Calculated properties

Formula & Space group & observed & Method & T$_{c}$ (isotropic Migdal–Eliashberg) [K] \\
\hline
tetragonal Nb$_{3}$Si & - & superconducting temperature = 0.29 K (Ti3P type) & isotropic Eliashberg theory in PBEsol & 0.3 \\
Co2Ti4N3 & P4/mmm & - & isotropic Eliashberg theory in PBEsol & 1.1 \\
monoclinic Zr$_{5}$NbC$_{5}$ & C2/m & - & isotropic Eliashberg theory in PBEsol & 0.2 \\
orthorhombic La$_{2}$Fe$_{3}$CoGe$_{4}$ & C222 & - & isotropic Eliashberg theory in PBEsol & 0.0 \\
tetragonal CaNiN (calcium nickel nitride) & P4$_{2}$/mmc & - & isotropic Eliashberg theory in PBEsol & 0.0 \\